Computed values

Compound	Symmetry	Method	Result
B₆Hf₂W	P6/mmm, #191	DFT-r2SCAN	volume 9.5 Å³ per atom
AsSbSr	P2₁/m, #11	r²SCAN+rVV10	electrons per atom (filled shells, Sb 5s) 1.8; band centre from the Fermi level (filled shells, Sb 5s) -9.03 eV; electrons per atom (filled shells, Sb 5p) 3.7; band centre from the Fermi level (filled shells, Sb 5p) -2.44 eV; electrons per atom (filled shells, As 4s) 1.8; band centre from the Fermi level (filled shells, As 4s) -10.78 eV
MgAl4O7	C2/c	DFT-HSE06	computed least direct gap 6.17 eV; computed band gap with spin-orbit coupling 6.17 eV
Au₈YZn₂	C2/m, #12	DFT-r2SCAN	states at Fermi level with spin-orbit coupling 0.21 per eV per atom
Ti5NbIr6	Immm	DFT-r2SCAN	elastic constant (C44) 109 GPa; elastic constant (C55) 98.9 GPa; elastic constant (C66) 99.8 GPa
CoIn₅Tm	P4/mmm, #123	DFT-r2SCAN	bulk modulus 79 GPa
Cu₂RbS₄Ta	Ama2, #40	DFT-r2SCAN	mean Bader charge (Rb) 0.87 e; mean Bader charge (Cu) 0.48 e; mean Bader charge (Ta) 1.93 e; mean Bader charge (S) -0.94 e
Au₄Ba₈Ca	C2/m, #12	DFT-r2SCAN	magnetic moment 0.06 μB per atom
Na₂Sc₂Te₆U	C2/m, #12	r²SCAN+rVV10	band centre from the valence band top (filled shells, Te 5s) -10.49 eV; electrons per atom (filled shells, Te 5p) 4.6; band centre from the valence band top (filled shells, Te 5p) -2.07 eV
Ti3P-type GeLa₃	-	DFT-r2SCAN	log moment slope with log volume 1.76; hydrostatic bulk modulus 41.8 GPa
Bi₂Sc₅Si₂	Cmce, #64	DFT-r2SCAN	plasma frequency 1.75 eV; rms Fermi velocity 2.19 ×10⁵ m/s; resistivity times mean free path 38.0 ×10⁻¹⁶ Ω m²; lowest plasma frequency 0.95 eV; highest plasma frequency 2.09 eV; resistivity times mean free path along best axis 28.8 ×10⁻¹⁶ Ω m²
Ge₃Rh₆SiY	P6̄m2, #187	DFT-r2SCAN	field gradient Vzz (Si) 0.53 ×10²¹ V/m²; field gradient's asymmetry (Si) 0.00